Calculated properties

[r²SCAN] TiCuCs3S4 (space group P2/c), temperature: 300: max. principal κL (300 K, BTE, r2SCAN) = 0.68 W m⁻¹ K⁻¹, lowest principal lattice thermal conductivity at 300 K from the phonon Boltzmann equation with r2SCAN force constants = 0.25 W m⁻¹ K⁻¹, anisotropy factor κ_lat(max)/κ_lat(min) at T = 300 K from the BTE with the r2SCAN meta-GGA = 2.69, isotopically pure average lattice thermal conductivity at 300 K (r2SCAN, BTE) = 0.44 W m⁻¹ K⁻¹, mean fractional phonon linewidth ⟨Γ/ω⟩ at T = 300 K from r²SCAN = 4.9 %, relative coherence contribution to the lattice thermal conductivity at 300 K (r2SCAN) = 25 %